Calculated properties

Task: estimate the r2SCAN meta-GGA result for a (0 0 1)-oriented B5C2N5 surface (P2/c).
Answer: surface formation energy 0.05 J m⁻²

Q: What does r2SCAN+rVV10 give for Pb3TaF11 (Cmcm)?
A: The E_form is -3.00 eV atom⁻¹.

Q: What does r2SCAN+rVV10 give for Ni6GeSi (P4/mmm)?
A: The atomic volume is 10.6 A^3/atom.

Task: estimate the HSE06 hybrid DFT result for MgB4 (Pnma).
Answer: calculated direct gap E_g^dir 1.08 eV

Task: estimate the r2SCAN meta-GGA result for ordered KBaZr0.5Ti0.5TaO6 (R-3m).
Answer: elastic shear modulus 112 GPa and Young's modulus 278 GPa

Task: estimate the HSE06, as a correction to r2SCAN result for a (0 0 1)-oriented Cs3Pb4CuF12 surface (P2/m) (remark: from the mean of two faces 1.2 eV apart; a learned potential puts a cut that couldn't be used 0.08 J/m² lower).
Answer: HSE06 depth of the valence band maximum below the vacuum level 5.19 eV and E_vac − E_C (HSE06) 1.03 eV

Q: What does HSE06 hybrid DFT give for Cs2PrTe2I (P-3m1) (remark: 4f levels left out)?
A: The calculated direct gap E_g^dir is 2.88 eV.

Task: estimate the r2SCAN meta-GGA result for a (10-11)-oriented Sr3P2O surface (R-3c).
Answer: surface formation energy 0.70 J m⁻²